Computed values

hydroxylated monoclinic HfO2 (-111) facet with 2.3 terminal OH and 2.3 μ-OH groups per nm², surface Hf atom (bonded to 6 O and H; 1.7 Å below the adsorbate-free surface's top heavy atom; one of 2 alike) beside intact adsorbed SiH2(NMe2)2, adsorbed at an areal density of 0.76/nm² by HSE06 ΔSCF on r2SCAN+rVV10 geometries (remark: its lab check passed, but had no case like this; its calibration, in a metal, may not carry over; a bond of the surface opens; less sure for a transition metal in a compound) → Hf 4f7/2 BE (vs. E_vac of the adsorbate-free surface, one-point calibration to experiment) 21.30 eV